Calculated properties

A vacancy–silicon defect pair (V_O–Si_La) in A-type lanthanum oxide (0 charge state, spin-1/2, at the O site with 4 La neighbors at an average distance of 2.39 Å, near-Cs symmetry) was studied in PBEsol on HSE06 geometries (remark: this charge is never the stable one), where its total net spin on lanthanum atoms equals 0.64 electrons, its total net spin on oxygen atoms equals 0.35 electrons and its total net spin on silicon atoms equals 0.01 electrons.